DFT results

| Formula | Space group | Theory | Result |
|---|---|---|---|
| Cu2HgSnTe2S2 | #42 | r²SCAN+rVV10 | K/G 3.05; v_l 3.68 km s⁻¹; shear wave velocity 1.76 km s⁻¹; average elastic wave velocity v_m 1.98 km s⁻¹; θ_D 201 K; minimum lattice thermal conductivity 0.47 W/(m K) |
| MnCuZn2 | P4/mmm | r²SCAN | absorption cross section per particle volume (C_abs/V) for a small sphere immersed in water, 400 to 700 nm 22 μm²/μm³; absorption cross section per particle volume (C_abs/V) for a small sphere immersed in water, 700 to 1350 nm 3.3 μm²/μm³ |
| BaAlSi | P63/mmc | r²SCAN | electric field gradient (EFG) V_zz at aluminum nuclei 0.61 ×10²¹ V/m²; asymmetry parameter of the electric field gradient at Al 0.00; size of the Al NMR quadrupolar coupling C_Q 2.17 MHz; highest Al NQR frequency 0.651 MHz; electric field gradient (EFG) V_zz at silicon nuclei 0.02 ×10²¹ V/m² |
| InCr4S8 | F-43m | r²SCAN | electric field gradient (EFG) V_zz at indium nuclei 0.00 ×10²¹ V/m²; electric field gradient (EFG) V_zz at chromium nuclei -0.54 ×10²¹ V/m²; asymmetry parameter of the electric field gradient at Cr 0.00; size of the Cr NMR quadrupolar coupling C_Q 1.95 MHz; highest Cr NQR frequency 0.976 MHz |
| Bi2Te3-type In2Te3 | - | r²SCAN+rVV10 | In 5s electron count per atom (filled states) 1.2; E_F-referenced center of mass of the occupied In 5s partial DOS -5.62 eV; In 5p electron count per atom (filled states) 1.8; Te 5s electron count per atom (filled states) 1.7; E_F-referenced center of mass of the occupied Te 5s partial DOS -10.79 eV; Te 5p electron count per atom (filled states) 4.3 |
| Ti2Ni2Ir2ZnAl | #115 | r²SCAN | plasma energy ħω_p 3.88 eV; RMS Fermi velocity 4.06 ×10⁵ m/s; bulk resistivity × electron mean free path 14.0 ×10⁻¹⁶ Ω m²; ω_p,min 1.63 eV; plasma frequency along the direction where it is highest 6.32 eV; product of bulk resistivity and mean free path (ρ_0λ) along the optimal axis 5.46 ×10⁻¹⁶ Ω m² |
| La5ZnAl4 intermetallic | #123 | r²SCAN | DOS at E_F 0.62 per eV per atom |
| CaCo2Ga2 | I4/mmm | r²SCAN | absorption cross section per particle volume (C_abs/V) for a small sphere immersed in water, 400 to 700 nm 19 μm²/μm³; absorption cross section per particle volume (C_abs/V) for a small sphere immersed in water, 700 to 1350 nm 3.9 μm²/μm³ |
| Pu2Ni17 | P63/mmc | r²SCAN | average Bader volume of Pu 18.4 Å^3; average Bader volume of Ni 11.6 Å^3 |
| Ce2PuS6 | Immm | r²SCAN | conduction-band density-of-states effective mass 13 m_0; CB effective density of states at room temperature 1.1e+21 cm⁻³; energy difference from the first conduction band to the next with the same spin 0.00 eV; hole mass 0.88 m_0; density of states effective mass of holes 1.4 m_0; 300 K effective density of valence-band states N_V 4.3e+19 cm⁻³ |
| BaPd4Sn12 intermetallic | #204 | r²SCAN | unscreened Drude plasma frequency ħω_p 3.18 eV; position of the lowest plasmon resonance 12.88 eV; Q_LSP (−ε′/ε″) at 633 nm 0.31; solar absorptance at zero transmittance 31 %; light transmittance τ_v of a 10 nm layer 17 %; average interband contribution to Im(ε) in the 800–2500 nm range 66 |
| barium iridium nitride BaIrN | #131 | HSE06 | theoretical band gap with SOC 0.00 eV |
| C3H16Cd2N2O14S3 | #2 | r²SCAN+rVV10 | N 2p electron count per atom (filled states) 4.0; mean energy of the filled nitrogen 2p states measured from the valence band edge -6.84 eV; H 1s electron count per atom (filled states) 0.5; mean energy of the filled hydrogen 1s states measured from the valence band edge -5.93 eV; Cd 4d electron count per atom (filled states) 10; mean energy of the filled cadmium 4d states measured from the valence band edge -5.79 eV |
| KAmGeS4 | P21 | r²SCAN+rVV10 shifted to the HSE06 gap | theoretical offset of the absorption onset above the band gap 0.07 eV; direct optical absorption onset E_onset at 10 μm⁻¹ 2.38 eV; direct absorption coefficient at 589 nm 1.7 per μm; ideal solar cell efficiency for a 0.5 μm thick absorber with direct absorption only 19.5 % |
| Cr4CP2 | #189 | r²SCAN | Cr–C nearest-neighbor distance 1.97 Å; Cr–P nearest-neighbor distance 2.36 Å |
| ScNi4Ag intermetallic | #216 | r²SCAN | volume dependence of the magnetic moment, ∂ln m/∂ln V 2.12; incompressibility K 165 GPa |
| tin tungsten oxide Sn3WO6 | #15 | r²SCAN+rVV10 | electric field gradient (EFG) V_zz at tungsten nuclei 24.5 ×10²¹ V/m²; asymmetry parameter of the electric field gradient at W 0.12 |
| La2Ni3Zn intermetallic | #69 | r²SCAN | hyperbolic window width 0.00 eV; average interband contribution to Im(ε) in the 800–2500 nm range 36 |
| lithium gold oxide Li5AuO4 | #12 | r²SCAN | hole mass along an axis tilted 6° from [101] 1.7 m_0; hole effective mass along [010] 3.4 m_0; hole mass along an axis tilted 6° from [10−1] 6.1 m_0 |
| lanthanum molybdenum oxide La2MoO5 | #83 | HSE06 | theoretical band gap 1.37 eV |
| lanthanum palladium phosphide La2Pd6P | #166 | r²SCAN | absorption cross section per particle volume (C_abs/V) for a small sphere immersed in water, 400 to 700 nm 15 μm²/μm³; absorption cross section per particle volume (C_abs/V) for a small sphere immersed in water, 700 to 1350 nm 7.4 μm²/μm³ |
| Hf4In2BN | P-3m1 | r²SCAN | size of the B NMR quadrupolar coupling C_Q 0.288 MHz; highest B NQR frequency 0.144 MHz; electric field gradient (EFG) V_zz at nitrogen nuclei -0.82 ×10²¹ V/m²; asymmetry parameter of the electric field gradient at N 0.00; size of the N NMR quadrupolar coupling C_Q 0.407 MHz; highest N NQR frequency 0.305 MHz |
| C14H12BBrF4O2 | #2 | r²SCAN+rVV10 shifted to the HSE06 gap | n(0) 1.73; optical dielectric constant 2.99; RI at 589 nm 1.77; Δn (long-wavelength limit) 0.268; Δn at 589 nm 0.298; V_d 25 |
| C9H13NO3 | P-1 | r²SCAN+rVV10 shifted to the HSE06 gap | index of refraction at 589 nm along a principal axis tilted 52° from b 1.61; refractive index at 589 nm in a direction 14° from the a axis 1.66; principal refractive index at 589 nm (axis inclined 39° to c) 1.72 |